Formula	Symmetry	System	Functional	Remark	Result
KRb2Nb3O9	P3m1	-	r2SCAN	-	mean lattice thermal conductivity at 300 K 6.680 W/(m K); lattice thermal conductivity across the c axis at 300 K 7.015 W/(m K); lattice thermal conductivity along the c axis at 300 K 6.008 W/(m K); mean lattice thermal conductivity at 300 K with a single isotope of each element 6.709 W/(m K)
Cd3Zn2S5	R3m	-	r2SCAN	without LO-TO splitting	highest zone-center phonon 335 cm-1
Ga4CO4	I-4	+1.5% uniaxial strain along [110]	PBEsol	-	theoretical smallest direct gap 2.027 eV
BaCa2Zn2	Cmmm	-	HSE06	-	formation energy -0.16 eV/atom
KAgZn3SO3	Cm	-	HSE06	-	volume 16.7 Å³/atom
Mg2LaTaO6	R-3	-	GAM	doubtful	hole mass (harmonic mean over directions) 3.581 m_e
TlNaTeBr4Cl2	C2	-	PET-OMAD-S+D3(BJ) (machine-learned potential)	doubtful: it relaxed to a cell whose proportions differ from the given one's by over 8%; without LO-TO splitting	highest zone-center phonon 243 cm-1
LaZn4Ag2	I4/mmm	-	HSE06	doubtful: it includes the strain energy of another functional's geometry	formation energy -0.25 eV/atom
LaYMo2N6	Pm	+1.2% uniaxial strain along [001]	PBEsol	doubtful	static dielectric constant 25.3
Sc2InGaN4	P2/m	-	HSE06	-	theoretical smallest direct gap 3.050 eV
TaRuNiCu	Pmmm	-	LDA	doubtful: it includes the strain energy of another functional's geometry	formation energy -0.21 eV/atom
Y2ScInN4	Cmmm	at 2 GPa	DD-RSH-CAM	-	theoretical band gap 2.06 eV
Hf2GeS4Se2	Cm	-0.5% uniaxial strain along [010]	HSE06+D3(BJ)	-	volume 22.0 Å³/atom
Cs2GeCl5I	I4mm	-	HSE06	-	theoretical smallest direct gap 2.440 eV
barium trisulfide	Cmcm	-	LDA	-	formation energy -1.20 eV/atom
lithium fluoroborate	Cmcm	-	HSE06	-	theoretical smallest direct gap 10.86 eV